vdW-DF-cx predicts that rhombohedral La₂SbSe (112̄0) (space group #166) (6.6 Å thick film) (remark: doubtful: it includes the strain energy of another functional's geometry) has an E_surf of 1.1 J/m^2.
DFT-PBEsol gives orthorhombic La₃Pd (100) (space group #62) (10.8 Å thick film) an E_surf of 1.0 J/m^2.
DFT-r2SCAN gives tetragonal molybdenum monoboride (100) (7.8 Å thick film) an E_surf of 3.8 J/m^2.
PET-OMAD-S (machine-learned potential) gives tetragonal RuZr₄ (101) (space group #87) (12.1 Å thick film) an E_surf of 2.0 J/m^2.
HISS predicts that the (001) surface of monoclinic bismuth oxyselenide (Bi₂O₂Se) (space group #15) (5.7 Å thick film) (remark: doubtful: it includes the strain energy of another functional's geometry) has an E_surf of 0.3 J/m^2.
DFT-r2SCAN gives tetragonal CoCu₈ (101) (space group #139) (9.7 Å thick film) an E_surf of 1.9 J/m^2.
DFT-HSE06 gives monoclinic O₆ThTiZr (010) (space group #8) (7.8 Å thick film) an E_surf of 1.0 J/m^2.
MACE-MPA-0 (machine-learned potential) gives the (110) surface of Ir2ZnGa (space group P4/mmm) (6.4 Å film) an E_surf of 1.8 J/m^2.
DFT-r2SCAN predicts that orthorhombic La₃NiPt₃ (100) (space group #44) (6.0 Å thick film) has an E_surf of 1.3 J/m^2.
PET-OMAD-S (machine-learned potential) gives orthorhombic ordered Ge₂.₅Si₁.₅C (010) (space group #44) (5.4 Å thick film) an E_surf of 1.0 J/m^2.
PET-MAD-S 1.6+D3(BJ) (machine-learned potential) gives the (110) surface of Fr2NaAsBr6 (space group Fm-3m) (15.6 Å film) an E_surf of 0.3 J/m^2.
r2SCAN+rVV10 gives rhombohedral F₆NiRh (101̄0) (space group #148) (5.7 Å thick film) (remark: doubtful: it includes the strain energy of another functional's geometry) an E_surf of 0.7 J/m^2.
PET-MAD-S 1.6 (machine-learned potential) predicts that tetragonal PtRh₄Ti₅ (101) (space group #123) (11.4 Å thick film) has an E_surf of 2.3 J/m^2.
rMS-RPBEl predicts that tetragonal LaMg₂Zn₂ (100) (space group #139) (4.3 Å thick film) (remark: doubtful: it includes the strain energy of another functional's geometry) has an E_surf of 0.9 J/m^2.
rSCAN gives the (001) surface of monoclinic lanthanum diarsenide (LaAs₂) (space group #14) (20.3 Å thick film) (remark: doubtful: it includes the strain energy of another functional's geometry) an E_surf of 1.0 J/m^2.
DFT-HSE06 gives tetragonal ordered IrIn₀.₅Ga₀.₅ (110) (space group #123) (8.4 Å thick film) (remark: doubtful: it includes the strain energy of another functional's geometry) an E_surf of 1.8 J/m^2.
DFT-r2SCAN gives orthorhombic HfS₄Sr₂ (100) (space group #55) (10.9 Å thick film) an E_surf of 0.9 J/m^2.
DFT-PBEsol predicts that the (100) surface of Y2Pd2Cu3 (space group C2/m) (8.9 Å film) has an E_surf of 1.4 J/m^2.
DFT-HSE06 predicts that tetragonal CoGa₂Ir (110) (space group #123) (6.3 Å thick film) (remark: doubtful: it includes the strain energy of another functional's geometry) has an E_surf of 1.4 J/m^2.
SevenNet-0 (machine-learned potential) gives hexagonal CaGeZn (112̄0) (space group #194) (4.2 Å thick film) an E_surf of 0.9 J/m^2.
DFT-HSE06 predicts that the (101) surface of tetragonal europium(III) oxybromide (EuOBr) (space group #129) (10.6 Å thick film) (remark: doubtful: it includes the strain energy of another functional's geometry) has an E_surf of 0.8 J/m^2.
DFT-HSE06 predicts that the (11-20) surface of Cs4BeP2 (space group R-3m) (6.0 Å film) has an E_surf of 0.1 J/m^2.
SevenNet-0+D3(BJ) (machine-learned potential) predicts that δ-O₁₂Y₄Zr₃ (0001) (8.8 Å thick film) has an E_surf of 1.2 J/m^2.
DFT-r2SCAN predicts that hexagonal GeHf₃Si₂Ti₃ (101̄0) (space group #189) (12.1 Å thick film) has an E_surf of 2.6 J/m^2.